| Formula | System | Method | Remark | Log10 of the net rate per site in s⁻¹, ignoring competing reactions (150 °C) | Log10 of the net rate per site in s⁻¹, ignoring competing reactions (250 °C) | Log10 of the net rate per site in s⁻¹, ignoring competing reactions (350 °C) | Log10 of the net rate per site in s⁻¹, ignoring competing reactions (450 °C) |
|---|---|---|---|---|---|---|---|
| a-SiO2 surface terminated by 4.1 Si-CH3 nm⁻² | reaction MoOCl4 → MoOCl4* (with its Mo=O added across a bond of the surface's Si, which opens), supercell area 1.45 nm², p_gas = 10 Pa | transition-state theory on r2SCAN+rVV10 | this method missed its lab check on sticking probabilities; an unconfirmed saddle; may include the release of crowding strain; one patch of a glass that a learned potential made; the product can fall back, so it assumes a further step that takes 1 s; the slab may have a lower form; with estimated vibrations | -16.4 | -15.8 | -15.4 | -15.1 |